We ran r²SCAN on HfO$_{2}$:Bi (12.5 cat%) in the monoclinic P21/c phase with compensating V_O on 3.12% of sites (fully relaxed Hf$_{28}$Bi$_{4}$O$_{62}$ supercell, one special quasi-random structure) (remark: not checked against measurements) and found that its E − E_Pca2_1 is -28.1 meV per formula unit.